DFT results

| crystal | system | method | remark | energy relative to the bulk rutile (P42/mnm) phase and free H2O at 0 K [meV per cation] |
|---|---|---|---|---|
| unsupported ultrathin film of rutile-phase GeO2 (P42/mnm) consisting of 6 cation planes parallel to (100) | cell: 2×2, cell area: 51 Å², H2O uptake: 5 per face per cell | PBEsol on r²SCAN+rVV10 geometries | not checked against measurements | -139.5 |